First-principles data

- non-crystalline In–Ga–Zn oxide with [In]:[Ga]:[Zn] = 10:1:1, O atom (neighbours Ga at 1.85 Å (which has 4 O), Zn at 2.07 Å (5 O), In at 2.12 Å (4 O); 3.01 Å from the defect) at an O vacancy (charge 0; the missing O was bonded to 3 In and 1 Ga; nearest metals Ga at 1.7 Å, In at 1.9 Å, In at 2.4 Å, In at 2.9 Å and In at 3.5 Å), spectrum broadened by 1 eV, photon energies calibrated using the experimental ZnO peak: r2SCAN with a full core hole (remark: such values missed their lab check; a learned potential made the glass) leading-edge position of the O K-edge XAS at σ_abs = 0.25 Mb 531.48 eV, centre of gravity of the oxygen K-edge X-ray absorption spectrum over 528–548 eV 538.46 eV, energy position of peak 1 of 4 in the O K-edge X-ray absorption near-edge structure 533.2 eV, O K-edge absorption peak energy (2nd of 4 peaks) 534.9 eV, hν at O K-edge XAS peak 3 of 4 537.1 eV, O K-edge XAS peak position (4th of 4 peaks) 544.9 eV
- non-crystalline In–Ga–Zn oxide with [In]:[Ga]:[Zn] = 2:3:1, O atom (neighbours In at 2.07 Å (which has 5 O), In at 2.13 Å (6 O), In at 2.14 Å (6 O), In at 2.30 Å (6 O)), no defects, quench #4, broadening = 1 eV, energy calibrated to expt. ZnO peak: r2SCAN with half a core hole (remark: such values missed their lab check; a learned potential made the glass) leading-edge position of the O K-edge XAS at σ_abs = 0.25 Mb 531.75 eV, centre of gravity of the oxygen K-edge X-ray absorption spectrum over 528–548 eV 538.63 eV, energy position of peak 1 of 4 in the O K-edge X-ray absorption near-edge structure 533.5 eV, O K-edge absorption peak energy (2nd of 4 peaks) 538.3 eV, hν at O K-edge XAS peak 3 of 4 540.2 eV, O K-edge XAS peak position (4th of 4 peaks) 542.8 eV
- amorphous In-Ga oxide (In:Ga = 1:2), O atom (neighbours Ga at 1.85 Å (which has 4 O), Ga at 1.89 Å (4 O), Ga at 2.05 Å (5 O); 2.8 Å from the defect) at an O vacancy (charge +2; the missing O was bonded to 1 In and 2 Ga; nearest metals In at 2.1 Å, Ga at 2.2 Å, Ga at 2.4 Å, Ga at 3.0 Å and Ga at 3.7 Å), 1 eV broadening, energy scale calibrated to ZnO's measured peak: r2SCAN with a full core hole (remark: such values missed their lab check; a learned potential made the glass; includes a lasting rearrangement of the glass) leading-edge position of the O K-edge XAS at σ_abs = 0.25 Mb 532.20 eV, centre of gravity of the oxygen K-edge X-ray absorption spectrum over 528–548 eV 538.93 eV, energy position of peak 1 of 4 in the O K-edge X-ray absorption near-edge structure 534.5 eV, O K-edge absorption peak energy (2nd of 4 peaks) 539.8 eV, hν at O K-edge XAS peak 3 of 4 541.3 eV, O K-edge XAS peak position (4th of 4 peaks) 546.5 eV
- amorphous oxide of In and Zn in the atomic ratio 1:2, O atom (neighbours Zn at 1.93 Å (which has 4 O), Zn at 1.94 Å (4 O), Zn at 2.01 Å (5 O), Zn at 2.46 Å (4 O)), sample from quench run 7, no defects, structurally rearranged to lower energy, line broadening of 1 eV, absolute energy scale set by the measured peak of ZnO: r2SCAN with half a core hole (remark: such values missed their lab check; a learned potential made the glass) leading-edge position of the O K-edge XAS at σ_abs = 0.25 Mb 531.49 eV, centre of gravity of the oxygen K-edge X-ray absorption spectrum over 528–548 eV 538.73 eV, energy position of peak 1 of 3 in the O K-edge X-ray absorption near-edge structure 533.5 eV, O K-edge absorption peak energy (2nd of 3 peaks) 536.1 eV, hν at O K-edge XAS peak 3 of 3 544.1 eV